W vacancy next to an sulfur vacancy in free-standing monolayer 2H-WS$_{2}$ by rev-vdW-DF2 (remark: such values missed their lab check) → (-1/-2) defect level above the top of the valence band 2.05 eV, (-1/-2) defect level below the bottom of the conduction band -0.19 eV, (-1/-2) transition level referenced to vacuum -3.88 eV
3R-MoS2 (R3m), Fe on Mo's site by DD-RSH-CAM (remark: less sure for a partly filled d or f shell; a charge may not be stable; this method missed its lab check) → (-2/-3) defect level above the top of the valence band 1.21 eV, (-2/-3) defect level below the bottom of the conduction band 0.17 eV
monoclinic HfO2 (P21/c), interstitial Fe by r²SCAN with HSE06 band edges (remark: a lower state may be missing; less sure for a partly filled d or f shell; the host's gap may be too narrow) → acceptor ionization energy (0/-1) 4.66 eV, (0/-1) defect level below the bottom of the conduction band 1.02 eV
3C-SiC, Cl$_\text{i}$ center by G0W0@r²SCAN + r²SCAN relaxation energies (remark: a lower state may be missing; not converged with the cell's size; not checked against measurements) → (+1/0) defect level above the top of the valence band 2.27 eV